| Crystal | System | Functional | Remark | one-sigma scatter of initial-state 1s BE shifts among Zn atoms [eV] | Initial-state min(EB) − ⟨EB⟩ for Zn 1s [eV] | Most positive initial-state Zn 1s chemical shift from the average binding energy of these zinc atoms [eV] |
|---|---|---|---|---|---|---|
| amorphous InGaZnO4 with a low mass density of 4.75 g cm⁻³ | 24 Zn atoms, defect-free, quenched sample 5 | r²SCAN | not checked against measurements; a learned potential made the glass | 0.29 | -0.83 | 0.53 |